First-principles data

An O atom (bonded to 3 Ru of the surface) of the adsorbed product of the step RuO4 → RuO3* + O* on pristine Ru(0001) (coverage 0.99 per nm²) was studied in r2SCAN on r2SCAN+rVV10 geometries (remark: the product may have lower forms), where its initial-state Bader charge of O (no core hole) equals -0.83 e, its final-state partial charge on O from Bader analysis, including the charge of the core hole equals -0.64 e and its increase in the adsorbate's Bader electron population with the core hole (an overestimate of the charge transfer) equals 0.82.